{"formula": "BaAl2O4", "sg": "P6322", "xc": "BLYP", "remark": "doubtful: it includes the strain energy of another functional's geometry", "formation energy [eV per atom]": -3.31, "expt.": "BaAl2O4 (P63): formation enthalpy -2327.6 kJ/mol (298 K)"}
{"formula": "(1 0 0)-oriented InLuO3 surface", "sg": "Pnma, No. 62", "case": "11.4-Å-thick slab", "xc": "PBEsol", "electron affinity [eV]": 4.14}
{"formula": "Nb4Ta3N7", "sg": "Amm2, No. 38", "case": "Hf on the Nb site (site 4 of 4), 12.5% Hf doping", "xc": "PBEsol", "density of states within about 0.4 eV of the Fermi level [states/eV per atom]": 0.220}
{"formula": "LuLi2KSb2", "sg": "P-3m1, No. 164", "case": "Na on the Li site, 1 out of 18", "xc": "r2SCAN", "lattice constant a [Å]": 4.656, "lattice constant c [Å]": 8.546, "mean distance from the doped site to its 3 nearest neighbours [Å]": 3.031, "change in volume per atom [%]": 0.025}